LaFeBC (P4/nmm) by r²SCAN -> avg. Bader charge (La) 1.66 e, avg. Bader charge (Fe) 0.29 e, avg. Bader charge (B) 0.17 e, avg. Bader charge (C) -2.12 e